First-principles data

[r²SCAN] W substituting for Rh at the Σ3 (112)[1-10] symmetric tilt grain boundary in RhAl with the CsCl structure, replacing Rh at the most open boundary site, coverage of one solute atom per 0.87 nm² (remark: not checked against measurements): solute binding energy relative to a substitutional site in bulk RhAl, negative if bound = -0.52 eV
[RPBE] RhAl(110)/SiO2(0001) coincidence interface (α-quartz, O-terminated), S on Rh site, areal solute density 1/1.25 nm⁻², commensurate 10:6 surface cells, θ = 0°, ε(SiO2) = 0.9%, -1.1% (remark: not checked against measurements; an idealized interface, with no sites tried inside the SiO2; the partner has distorted): lowest segregation energy, referenced to a substitutional site in bulk RhAl (negative values favour segregation) = -5.16 eV